crystal; space group; method; result; lab value
FeNa₄KO₄; Pbca; HSE; calculated minimum direct band gap 3.59 eV; -
Mg4MnTe4S; I-4; HSE; "calculated minimum direct band gap 3.22 eV; calculated energy gap including spin-orbit interaction 3.04 eV"; -
V₂NpCsO₈; C2/m; HSE; calculated minimum direct band gap 2.60 eV; -
ZrS4Cl6; P-1; r2SCAN+rVV10; calculated minimum direct band gap 1.59 eV; -
Na2MgI2Br2; Cmmm; HSE; "calculated minimum direct band gap 4.77 eV; calculated energy gap including spin-orbit interaction 4.55 eV; calculated spin-orbit-corrected direct band-gap energy 4.57 eV"; -
CdS; R3m; r2SCAN+rVV10; calculated minimum direct band gap 1.59 eV; CdS (P63mc): band gap = 2.4 eV (295 K)
NaZnVF6; P-31c; r2SCAN+U; calculated minimum direct band gap 1.90 eV; -
ZnCsPS₄; P2₁/m; HSE; "calculated minimum direct band gap 3.53 eV; calculated energy gap including spin-orbit interaction 3.40 eV"; -
AgCs₂SbI₆; Fm3̄m; HSE; "calculated minimum direct band gap 2.01 eV; calculated energy gap including spin-orbit interaction 0.77 eV; calculated spin-orbit-corrected direct band-gap energy 1.84 eV"; -
ZnYB₅O₁₀; P2₁/c; HSE; "calculated minimum direct band gap 7.34 eV; calculated energy gap including spin-orbit interaction 7.27 eV"; -
C₄H₈N₁₂O₆; P2₁/c; HSE; "calculated minimum direct band gap 3.16 eV; calculated energy gap including spin-orbit interaction 3.16 eV"; -
AgCrF7; Pnma; HSE; calculated minimum direct band gap 2.39 eV; -
LuUO4; R-3m; r2SCAN+U; "calculated minimum direct band gap 1.49 eV; calculated energy gap including spin-orbit interaction 1.12 eV"; -
tetragonal CoSe; P4/nmm; HSE; calculated minimum direct band gap 0.22 eV; -
Cs₃Ge₂Br₇; I4/mmm; HSE; "calculated minimum direct band gap 1.44 eV; calculated energy gap including spin-orbit interaction 1.37 eV"; -
C2H6P2S6; P21/c; HSE; "calculated minimum direct band gap 3.01 eV; calculated energy gap including spin-orbit interaction 2.99 eV"; -